scandium bismuth aluminum oxide ScBi₂AlO₆ (R3, no. 146), (0001) biaxial strain, ε_∥ = +3%, ε_⊥ = 0
functional: HSE06
calculated smallest direct gap: 4.366 eV

cesium chloride CsCl (Pm3̄m, no. 221), (110) biaxial strain, ε_∥ = -4.5%, ε_⊥ = 0
functional: LDA
calculated smallest direct gap: 4.692 eV
lab value: unstrained CsCl (Pm-3m): band gap = 8.3 eV